Computed values

- a rearranged form of amorphous InGaZnO4 with OH, after adsorbing 5.2 HF per nm², 1.16 nm² cell: r2SCAN+rVV10 (remark: a rebuilt layer, which a real surface needn't reach; one patch of a glass that a learned potential made) average Bader charge, before surface modification, on surface In atoms that receive 1 added F 1.98 e, mean Bader charge of surface In bonded to 1 added F, after modification 2.03 e, mean In–O back-bond length before modification, for back bonds that stay intact, surface In bonded to 1 of the added F 2.182 Å, average backbond length to O after the modification for surface In bound to 1 of the added F (intact backbonds only) 2.166 Å
- adsorbed Mo monomer on C-modified Cu(100) (¼ ML C): r2SCAN+rVV10 (remark: not checked against measurements; the adatom is metastable, as it's lower once it enters or rearranges the surface; it may sink or react before it hops; the added element's arrangement is assumed) activation energy for adatom hopping along the easiest direction 0.345 eV